{"compound": "amorphous SiO2 with 4.1 OH per nm²", "system": "reaction O-H* + Hf(NO3)4 → O-Hf(NO3)3* + HNO3 at a full inhibitor layer of acetic acid (bound by AcOH + OH* → C2H3O2* + H2O; 3.4 per nm²), 1.45 nm² cell, gas at 10 Pa", "method": "transition-state theory on HSE06-D3(BJ)//r2SCAN+rVV10", "remark": "not checked against measurements; one patch of a glass that a learned potential made; the slab has a lower form; with estimated vibrations", "Arrhenius activation energy Ea with the adsorbed state as initial state, T = 250 °C [eV]": 1.80, "base-10 logarithm of the unimolecular rate constant from the adsorbed state in s⁻¹ at 250 °C": -4.2, "log10 of the reverse rate constant in s⁻¹ at 250 °C": 12.2, "lg of the reactive collision probability at the surface at 250 °C": -12.4}
{"compound": "gaseous AsPhCl2", "method": "PBE0-D3(BJ)", "permanent electric dipole moment [D]": 3.23, "highest occupied molecular orbital eigenvalue, ε_HOMO [eV]": -7.79, "theoretical HOMO-LUMO separation [eV]": 6.01, "ZPE correction to the electronic energy [kJ/mol]": 245.9, "entropy at 298 K and standard pressure [J/(mol K)]": 408, "harmonic wavenumber of the most intense infrared absorption [cm⁻¹]": 382}
{"compound": "the gas-phase reaction Li(C5Me5) → Li + C5Me5", "method": "a collision-limit estimate on PBE0-D3(BJ)", "remark": "not checked against measurements", "log10(k∞,max/s⁻¹) at 200 °C": -14.0, "log10(k∞,max/s⁻¹) at 300 °C": -8.4, "log10(k∞,max/s⁻¹) at 400 °C": -4.5}
{"compound": "step in which adsorbed CH3CH(CH3)O and adsorbed NH3 react to give adsorbed CH3CH(CH3)OH and adsorbed NH2 on N/Ti-terminated TiN(100)", "method": "harmonic transition-state theory on RPBE//rev-vdW-DF2", "remark": "the saddle has no imaginary mode on a rigid slab", "lg(kf/s⁻¹) at 200 °C, site-normalised, unit coverages": 3.3, "lg(kf/s⁻¹) at 300 °C, site-normalised, unit coverages": 5.1, "lg(kf/s⁻¹) at 400 °C, site-normalised, unit coverages": 6.0}
{"compound": "a-InZnO (In:Zn = 1:2)", "system": "Zn atom (neighbours O at 1.90, 1.96 and 1.99 Å; nearest metal Zn at 2.79 Å; 1.69 Å from the defect) at an O vacancy (charge +1; the missing O was bonded to 1 In and 3 Zn; nearest metals Zn at 1.7 Å, In at 1.8 Å, Zn at 2.2 Å, Zn at 2.7 Å and In at 3.2 Å)", "method": "r2SCAN", "remark": "a learned potential made the glass; it may ionize in a larger cell; this form is never the stable one in HSE06", "s contribution to the local spin moment in the PAW sphere [electrons]": 0.042, "p-orbital spin population in the atom's PAW sphere [electrons]": 0.041, "spin-up minus spin-down d occupation in the atom's PAW sphere [electrons]": 0.007}
{"compound": "β-Si3N4", "system": "oxygen atom occupying a nitrogen lattice site, minimum-energy configuration at every charge state", "method": "r2SCAN", "remark": "a doubtful state; not checked against measurements", "relaxation volume at charge -1, Fermi level at the top of the valence band [Å³]": 1.9, "relaxation volume at charge -1, Fermi level at the bottom of the conduction band [Å³]": -0.4, "dE_f/dε_∥ ((001) biaxial strain, tension positive, charge state -1, EF = E_VBM) [meV/%]": -123, "rate of change of the formation energy with uniaxial-stress tensile strain along [100], q = -1, Fermi energy at the valence band edge, lowest value over orientations [meV/%]": -77, "strain coefficient of the formation energy (tension positive) for uniaxial loading along [100] with free lateral relaxation, most positive over orientations, charge -1, Fermi level at EV [meV/%]": 28}
{"compound": "gas-phase dissociation Mo(NtBu)(NMe2)2 → Mo(NtBu)(NMe2) + NMe2", "method": "PBE0-D3(BJ)//ωB97X-D3(BJ)", "remark": "not checked against measurements; a ground state's spin is unsure", "dissociation energy at 0 K [eV]": 2.87}
{"compound": "low-density amorphous InGaZnO4 (4.75 g/cm³)", "system": "Zn atom (bonded to 3 O; 3.21 Å from the defect) at an O vacancy holding one H (charge +1; as H on metal; the missing O was bonded to 1 In and 2 Ga; nearest metals In at 2.0 Å, Ga at 2.7 Å, Ga at 2.9 Å, Zn at 3.2 Å and Zn at 3.3 Å)", "method": "r2SCAN", "remark": "such values missed their lab check; a learned potential made the glass; includes a lasting rearrangement of the glass", "⁶⁷Zn quadrupolar coupling constant C_Q [MHz]": 43.5, "asymmetry parameter of the nuclear quadrupole interaction": 0.66}
{"compound": "gaseous Y(OH)3", "system": "name: trihydroxoyttrium", "method": "binary-encounter-Bethe (BEB) theory on Hartree-Fock orbitals with an ωB97M-V threshold", "remark": "not checked against measurements; Hartree-Fock's electronic state may differ from DFT's", "total cross section for ionization by electron impact at 100 eV [Å²]": 9.81, "total cross section for ionization by electron impact at 200 eV [Å²]": 8.32, "total cross section for ionization by electron impact at 500 eV [Å²]": 5.14, "total cross section for ionization by electron impact at 1000 eV [Å²]": 3.18}
{"compound": "GaN(0001), with NH2 on three in four of the top Ga atoms and NH3 on the rest", "system": "band of the scissor of NH2 bonded to Ga (mixed with the antisymmetric deformation of NH3 bonded to Ga; the 2nd highest in wavenumber of 4 such; 3 modes per cell), 1.0 nm² cell", "method": "rev-vdW-DF2", "remark": "not checked against measurements; the slab has an unscreened polarization field", "infrared intensity I⊥ (per cell, field perpendicular to the surface plane) [km/mol]": 1.9}
{"compound": "Ti on W's site in free-standing monolayer 2H-WS2", "method": "r2SCAN+rVV10", "remark": "a lower bound, as the guest's own compounds aren't counted; not checked against measurements", "E_f(q = 0), W-rich, μ_Ti = μ(hcp Ti) [eV]": -0.48, "E_f(q = 0), S-rich, μ_Ti = μ(hcp Ti) [eV]": -3.03}
{"compound": "N_O in amorphous In-Zn oxide (In:Zn = 2:1)", "system": "O site originally coordinated by three In atoms at 2.04, 2.05 and 2.11 Å", "method": "HSE06 (relaxed in HSE06)", "remark": "a learned potential made the glass; not checked against measurements, and a related check on crystals missed; one site in one model; includes a lasting rearrangement of the glass", "Ec − ε(+/0) [eV]": 0.71, "ε(+/-) − Ev [eV]": 1.39, "ε(+/0) − Ev [eV]": 1.28}